Calculated properties

[r2SCAN+rVV10] α-cristobalite SiO2(101) with 4.9 single silanols per nm², band of the O-H stretch of OH bonded to Hf and Si (one mode per cell) at the reacting site after the step O-HfCl2(OH)* + H2O → O-HfCl(OH)2* + HCl (earlier: HfCl4 binds at O-H and loses Cl as HCl, then H2O replaces the grafted group's Cl with OH, releasing HCl), 1.6 nm² cell (remark: not checked against measurements; the product may have lower forms): per-cell infrared absorption intensity for light polarized normal to the surface = 7.0 km/mol